transition-state theory on r2SCAN+rVV10 (no better than guessing on published processes) gives the initial uptake of tetrakis(dimethylamido)zirconium after the inhibitor (dimethylamino)trimethylsilane (100 Pa; a layer with a one-molecule gap in each cell wherever it stays) on bare Cu(111) versus hydroxylated monoclinic ZrO2(-111), with 4.5 bridging OH per nm² (precursor at 10 Pa) (remark: this method missed its lab check on sticking probabilities; first steps on ideal surfaces, not a film's selectivity; this approach missed its lab check on selectivity) a log10 of the ratio of the uptake rate on Cu(111) to that on ZrO$_2$ at 150 °C of 3.1.